First-principles data

rev-vdW-DF2 predicts that CH2* + O* -> CH* + OH* on Ru (0001) (remark: not checked against measurements) has a reaction energy E_rxn, non-interacting separate adsorbates of 0.14 eV. rev-vdW-DF2//r2SCAN+rVV10 gives the reaction MoOF4 → MoF4* + O* at a full inhibitor layer of aniline (bound by aniline → C6H6N* + ½ H2; 2.6 per nm²) on bare Mo(110) slab (surface cell area 1.54 nm²) (remark: not checked against measurements) a ΔE_rxn (separated reactants → adsorbed products) of -0.91 eV.